Simulation summary

Within RPBE, monoclinic In$_3$Ni (Cm) (remark: on (001)) is found to have an electrochemical double layer capacitance per unit area at the RPBE level of 19.2 μF/cm² and an E$_{pzc}$ from RPBE of -1.00 V.

PbLu6Bi9Te24 (R3m) was studied in RPBE (remark: on (0001)), where its electrochemical double layer capacitance per unit area at the RPBE level equals 11.8 μF/cm² and its E$_{pzc}$ from RPBE equals 0.60 V.

Within RPBE, Pd2Te3 (R-3m) (remark: on (0001)) is found to have an electrochemical double layer capacitance per unit area at the RPBE level of 13.8 μF/cm² and an E$_{pzc}$ from RPBE of -0.19 V.

Within RPBE, trigonal AgPd$_{14}$CsBS$_2$ (P3) (remark: on (0001)) is found to have an electrochemical double layer capacitance per unit area at the RPBE level of 10.4 μF/cm² and an E$_{pzc}$ from RPBE of -1.66 V.

monoclinic Bi$_4$Sb$_3$Te (Pm) was studied in RPBE (remark: on (100)), where its electrochemical double layer capacitance per unit area at the RPBE level equals 17.2 μF/cm² and its E$_{pzc}$ from RPBE equals -0.85 V.

tetragonal BiSnGa (I4mm) was studied in RPBE (remark: on (105)), where its electrochemical double layer capacitance per unit area at the RPBE level equals 17.1 μF/cm² and its E$_{pzc}$ from RPBE equals -0.81 V.

Within RPBE, orthorhombic Pt$_4$Cs$_2$Ge$_3$Si (Pnma) (remark: on (001)) is found to have an electrochemical double layer capacitance per unit area at the RPBE level of 11.1 μF/cm² and an E$_{pzc}$ from RPBE of -2.67 V.

Within RPBE, cubic Bi$_4$GaIn$_3$ (P$\bar{4}$3m) (remark: on (100)) is found to have an electrochemical double layer capacitance per unit area at the RPBE level of 17.6 μF/cm² and an E$_{pzc}$ from RPBE of -0.75 V.